DFT results

Calculations on MoCl5 adsorbed on a full inhibitor layer of benzotriazole (bound by benzotriazole + NH2* → C6H4N3* + NH3; 3.4 per nm²), less one molecule per cell, on amorphous Si3N4 with 4.3 NH2 and 4.3 NH per nm² (1.16 nm² cell) with r2SCAN+rVV10 (remark: one patch of a glass that a learned potential made; the slab has a lower form) yield a closest Cl···H contact, Cl of the molecule to H of the surface of 2.39 Å, a closest Mo···N contact, Mo of the molecule to N of the surface of 2.32 Å, a h(Mo) of the precursor above the uppermost heavy atom of the unperturbed layer of -2.9 Å and a net Bader charge of the adsorbed molecule of -0.24 e. With r2SCAN+rVV10, we obtain for HfCl4 adsorbed on a full inhibitor layer of trimethoxy(propyl)silane (bound by Si(nPr)(OMe)3 + H* → SiC5H13O2* + CH4O; 1.8 per nm²), less one molecule per cell, on TiN(111) covered by a complete O layer continuing the N sublattice, with H on one third of the O atoms (1.62 nm² cell) a closest Cl···H contact, Cl of the molecule to H of the surface of 1.95 Å, a closest Hf···O contact, Hf of the molecule to O of the surface of 2.00 Å, a h(Hf) of the precursor above the uppermost heavy atom of the unperturbed layer of -1.4 Å and a net Bader charge of the adsorbed molecule of -0.14 e. Calculations on trichloro(propyl)silane adsorbed on amorphous SiO2 surface bearing 4.1 OH groups per nm² (1.45 nm² cell) with r2SCAN+rVV10 (remark: one patch of a glass that a learned potential made; the slab has a lower form) yield a closest Cl···H contact, Cl of the molecule to H of the surface of 2.34 Å and a net Bader charge of the adsorbed molecule of 0.04 e. Calculations on WCl5 adsorbed on a full inhibitor layer of (dimethylamino)trimethylsilane (bound by SiMe3(NMe2) + H* → SiC3H9* + C2H7N; 2.7 per nm²), less one molecule per cell, on amorphous Al2O3 with 7.2 OH per nm² (1.11 nm² cell) with r2SCAN+rVV10 (remark: one patch of a glass that a learned potential made; the slab has a lower form) yield a closest Cl···H contact, Cl of the molecule to H of the surface of 2.12 Å, a closest W···O contact, W of the molecule to O of the surface of 2.10 Å, a h(W) of the precursor above the uppermost heavy atom of the unperturbed layer of -1.2 Å and a net Bader charge of the adsorbed molecule of -0.17 e. With r2SCAN+rVV10, we obtain for HfCl4 adsorbed on a full inhibitor layer of butylamine (bound by BuNH2 + OH* → C4H10N* + H2O; 4.2 per nm²) on amorphous HfO2 surface bearing 6.7 OH groups per nm² (1.19 nm² cell) (remark: it binds more strongly between the inhibitors; one patch of a glass that a learned potential made) a closest Cl···H contact, Cl of the molecule to H of the surface of 2.27 Å, a shortest distance from the molecule's Hf to an inhibitor's N of 2.23 Å, a h(Hf) of the precursor above the uppermost heavy atom of the unperturbed layer of -1.6 Å and a net Bader charge of the adsorbed molecule of -0.15 e. With r2SCAN+rVV10, we obtain for HfCl4 adsorbed on a full inhibitor layer of bis(dimethylamino)dimethylsilane (bound by SiMe2(NMe2)2 + H* → SiC4H12N* + C2H7N; 2.0 per nm²), less one molecule per cell, on amorphous TiO2 surface bearing 4.1 OH groups per nm² (1.46 nm² cell) (remark: one patch of a glass that a learned potential made) a closest Cl···H contact, Cl of the molecule to H of the surface of 2.00 Å, a closest Hf···O contact, Hf of the molecule to O of the surface of 2.10 Å, a h(Hf) of the precursor above the uppermost heavy atom of the unperturbed layer of -1.7 Å and a net Bader charge of the adsorbed molecule of -0.11 e.